tetragonal SrO2(001)/monoclinic InNbO4(010) stack
functional: r²SCAN+rVV10
work of separation: 1.04 J/m²
shortest distance across: 2.50 Å
interface dipole: -0.98 eV

hexagonal MoSe2(0001)/rhombohedral MgTiO3(0001) stack
functional: r²SCAN+rVV10 with HSE06 band edges
valence offset (film less substrate): 1.30 eV
conduction offset (film less substrate): -2.57 eV

Co3Hf on amorphous HfSiO4
functional: r²SCAN
remark: a learned potential made the glass
work function of the parted electrode: 3.829 eV
unrelaxed work of separation: 1.889 J/m²

Pd on GaN(10-10)
functional: r²SCAN with HSE06 band edges
remark: this method failed its lab check
electron barrier: 1.60 eV
hole barrier: 1.55 eV
experimental value: Pd on GaN: Schottky barrier for electrons 0.91 eV (n-type, chemically cleaned, air-exposed, I-V), Schottky barrier for holes 1.5 eV (p-type, chemically cleaned, air-exposed, SXPS)

Co(0001) on Hf-terminated SrHfO3(101)
functional: r²SCAN+rVV10
remark: this method failed a lab check: a work of adhesion's change between two substrates
work of separation: 1.60 J/m²
work of adhesion (at most twice the metal's surface energy): 1.60 J/m²
contact angle: 112 degrees

HfSi on α-Ga2O3(11-20)
functional: r²SCAN
interface energy: -3.14 J/m²

Zn0.75Mg0.25S0.125Se0.875/Ge on Ge(110)
functional: HSE06 with spin–orbit coupling
hole barrier from the first layer into the second: -1.856 eV
calculated first layer's gap: 2.619 eV
calculated second layer's gap: 0.716 eV

hexagonal Ta3AlC2(0001)/cubic NiAl(111) stack
functional: r²SCAN+rVV10
work of separation: 4.56 J/m²
shortest distance across: 2.41 Å
contact potential: 0.66 eV

F-43m GaSb(110) on F-43m CdSe(110)
functional: r²SCAN+rVV10 with HSE06 band edges
valence offset (film less substrate): 1.42 eV

CuZn(110) on MgO(110) (rock salt structure)
functional: r²SCAN+rVV10
spacing: 2.23 Å

In-for-Si substitution at the C49-TiSi2(010)//Si(001) interface, 1.69×10¹⁴ per cm²
functional: r²SCAN
remark: a nearly equal site gives another shift; the contact is strongly strained; an idealized interface; this method failed its lab check
energy relative to the main interface site (in place of Si, in the interior of Si): 1.11 eV
energy relative to the main interface site (in place of Si, in the sixth atomic layer of Si): 1.08 eV
energy relative to the main interface site (in place of Si, in the third atomic layer of Si): 0.68 eV
energy relative to the main interface site (in place of Si, in the second atomic layer of Si): 0.18 eV
energy relative to the main interface site (in place of Si, in the first atomic layer of Si): 0.00 eV
energy relative to the main interface site (in place of Si, in the first atomic layer of C49-TiSi2): 0.02 eV

hexagonal TaGe2(10-10)/tetragonal CuAlTe2(110) stack
functional: r²SCAN+rVV10
shortest distance across: 2.38 Å
interface dipole: -0.57 eV